Computed values

[TASK] Ca3Cu2Zn2P4 in P-3m1, -4.5% strain along the [0001] axis, no transverse cell relaxation: calculated smallest direct gap = 0.883 eV
[r²SCAN] ScGaSb2S6 in Pm (remark: doubtful: it relaxed to a cell whose proportions differ from the given one's by over 8%): lowest optical phonon at the zone centre (negative if imaginary) = 43.71 cm⁻¹, mean electronic relative permittivity = 6.926, long-wavelength refractive index (mean over directions) = 2.632
[GGA-PBEsol] CaAuAs in P-6m2: elastic constant C13 = 26.47 GPa, elastic constant C33 = 79.21 GPa, elastic constant C44 = 20.36 GPa, Poisson's ratio (Hill average) = 0.322, longitudinal speed of sound in a polycrystal = 3.675 km/s, transverse speed of sound in a polycrystal = 1.882 km/s
[PET-OMat-S (machine-learned potential)] chalcopyrite zinc germanium arsenide, biaxially strained by +2.4% in the (110) plane: lowest optical phonon at the zone centre (negative if imaginary) = 72.66 cm⁻¹
[GGA-PBEsol] C5Si3 in Pm (remark: without LO-TO splitting): top optical phonon = 979 cm-1
[HISS+SOC] La2Cu2Sn in Immm: density of states within about 0.2 eV of the Fermi level = 0.589 states/eV per atom
[GGA-PBEsol] KTiF2BrCl in I4/mmm: bulk modulus = 49 GPa
[vdW-DF3-opt1] ordered Al1.5Ga0.5S2Se in Cm: volume = 23.9 Å³/atom
[HSE] Y2ZnGeN4 in I-4: calculated band gap = 3.31 eV
[HSE12s] MoPt2Co in P4/mmm: volume = 14.6 Å³/atom
[r²SCAN] HP-bismuth(III) oxide, biaxially strained by -1.6% in the (0001) plane: static permittivity = 42.2; vs experiment: unstrained Bi2O3 (P21/c): static permittivity = 18.2 (298 K, at 2 MHz)
[r²SCAN] Pt3CdO6 in Cmmm: lowest optical phonon at the zone centre (negative if imaginary) = 104.2 cm⁻¹, mean lattice thermal conductivity at 300 K = 42.95 W/(m K), mean lattice thermal conductivity at 300 K with a single isotope of each element = 44.19 W/(m K)